DFT results

formula	method	remark	0 K thermochemical threshold energy [eV]
capture of a free electron by vapor-phase Cr(CO)6 with dissociation to Cr(CO)5⁻ + CO	ωB97M-V//ωB97X-D3(BJ)	not checked against measurements	-0.25